Calculated properties

Compound; Symmetry; Case; Theory; Remark; Result
monoclinic SnSi2GeSe8; C2, monoclinic; -; r2SCAN meta-GGA; doubtful; hole eff. mass (directional harmonic avg.) 0.620 m0
orthorhombic Al2SiO5; Cmcm, orthorhombic; -; BEEF-vdW; -; hole eff. mass (directional harmonic avg.) 2.205 m0
orthorhombic cesium mercury gallium telluride (CsHg2GaTe4); I222, orthorhombic; -; r2SCAN meta-GGA; doubtful; hole eff. mass (directional harmonic avg.) 0.921 m0
monoclinic magnesium cadmium chloride (MgCd2Cl6); C2/m, monoclinic; 2D form, 3 layers; rVV10; -; hole eff. mass (directional harmonic avg.) 2.459 m0
Ba8As4SeS; F-43m; -; PBEsol+D3(BJ); -; "hole eff. mass (directional harmonic avg.) 1.331 m0; formation energy referenced to the Fd-3m phases of Ba4As2S and Ba4As2Se 0.757 meV atom⁻¹"
monoclinic LaAlTaNbO8; P2, monoclinic; -; DFT-LDA; doubtful; hole eff. mass (directional harmonic avg.) 1.285 m0
triclinic tin lead oxide (SnPb5O8); P-1, triclinic; -; HSE06 hybrid DFT; doubtful; hole eff. mass (directional harmonic avg.) 1.427 m0
tetragonal AgBSe2; I-42d, tetragonal; -; HSE06 hybrid DFT; doubtful; hole eff. mass (directional harmonic avg.) 0.370 m0
monoclinic HfZrSSe3; Cm, monoclinic; -; SCAN; -; hole eff. mass (directional harmonic avg.) 0.293 m0
monoclinic In2Al2Ga2Te5Se; Cm, monoclinic; -; MS-B86bl; -; hole eff. mass (directional harmonic avg.) 0.471 m0
monoclinic Sn3S4Se2; C2/m, monoclinic; -; PBEsol+D3(BJ); -; hole eff. mass (directional harmonic avg.) 0.630 m0
tetragonal cesium indium chloride (Cs2InCl5); I4mm, tetragonal; -; DFT (PBEsol); doubtful: two programs disagree under PBEsol; hole eff. mass (directional harmonic avg.) 2.654 m0
monoclinic K2ScSbTe4; P2/m, monoclinic; -; mBEEF; doubtful; hole eff. mass (directional harmonic avg.) 0.622 m0
Ta3NbO10; Pm; -; DFT (PBEsol); doubtful; hole eff. mass (directional harmonic avg.) 4.884 m0
tetragonal Cd4SeSTe2; I-4, tetragonal; -; mBJ; -; hole eff. mass (directional harmonic avg.) 0.420 m0
rhombohedral barium strontium vanadium oxide (Ba2SrV2O8); R-3m, rhombohedral; -; WC; -; hole eff. mass (directional harmonic avg.) 2.362 m0
monoclinic Li2TlAsSeS3; Cm, monoclinic; -; HSE06 hybrid DFT; -; "hole eff. mass (directional harmonic avg.) 0.495 m0; formation energy referenced to the I-42m phases of Li2TlAsS4 and Li2TlAsSe4 1.986 meV atom⁻¹"
monoclinic Rb2ScSbTe4; P2/m, monoclinic; -; DFT (PBEsol); doubtful; hole eff. mass (directional harmonic avg.) 0.502 m0
monoclinic zinc cadmium sulfide (Zn3CdS4); Pm, monoclinic; -; DFT (PBEsol); -; "hole eff. mass (directional harmonic avg.) 0.411 m0; formation energy referenced to the R3m phases of CdS and ZnS 16.76 meV atom⁻¹"
monoclinic Pb5SnSe4S2; P2/m, monoclinic; -; r2SCAN meta-GGA; doubtful; hole eff. mass (directional harmonic avg.) 0.106 m0
Cd6Zn6S9TeSe2; P31m; -; rev-vdW-DF2; -; hole eff. mass (directional harmonic avg.) 0.288 m0
rhombohedral CaAlGaB2O7; R3c, rhombohedral; -; r2SCAN meta-GGA; doubtful; hole eff. mass (directional harmonic avg.) 6.341 m0
tetragonal lithium strontium bismuth antimonide (Li4Sr4Bi3Sb); I4mm, tetragonal; -; r²SCAN+rVV10; -; hole eff. mass (directional harmonic avg.) 0.229 m0
cubic Ti4Rh4AsP3; P-43m, cubic; -; r2SCAN meta-GGA; -; "hole eff. mass (directional harmonic avg.) 0.557 m0; shear modulus (VRH average) 64.58 GPa; E_VRH 173.2 GPa; formation energy referenced to the F-43m phases of TiRhAs and TiRhP 3.843 meV atom⁻¹; Hill-averaged Poisson ratio 0.341; longitudinal wave speed cL in a polycrystal 6.318 km s⁻¹"